Simulation summary

compound, space group, method, reflectance (450 nm) [%], reflectance (550 nm) [%], reflectance (633 nm) [%], reflectance (650 nm) [%]
Sn2Au2Ba, "I4/mmm, tetragonal", DFT-r2SCAN, 57, 54, 51, 50
InY2CaN, "P4/mmm, tetragonal", DFT-r2SCAN, 46, 47, 42, 41
SnFeSr2O6, "P4/mmm, tetragonal", r2SCAN+U, 17, 13, 12, 12
InLaGe2, "P4/mmm, tetragonal", DFT-r2SCAN, 62, 70, 74, 74
PtIr3Ca2Ge4, "P-4m2, tetragonal", DFT-r2SCAN, 49, 54, 63, 65
SnAu2Y, "Fm-3m, cubic", DFT-r2SCAN, 57, 68, 75, 77
SnInSb, "P3m1, trigonal", r2SCAN+rVV10, 81, 79, 80, 80
IrNi2W, "I-4m2, tetragonal", DFT-r2SCAN, 62, 58, 57, 57
PdCaSrSi3, "Fmmm, orthorhombic", DFT-r2SCAN, 36, 38, 41, 40
Rh6ZrSc, "P63/mmc, hexagonal", DFT-r2SCAN, 52, 57, 65, 66
Y3IrCu3, C2/m, DFT-r2SCAN, 49, 54, 57, 57
Cu2Ni3, "R-3m, rhombohedral", DFT-r2SCAN, 60, 65, 68, 68
CuSr2Ge2, "C2/m, monoclinic", DFT-r2SCAN, 39, 44, 40, 40
GaCa2N, "Cmcm, orthorhombic", DFT-r2SCAN, 37, 37, 45, 46
ZnRh4Ti3, "P4/mmm, tetragonal", DFT-r2SCAN, 51, 47, 47, 46
orthorhombic CoTe2, "Pnnm, orthorhombic", DFT-r2SCAN, 44, 44, 47, 46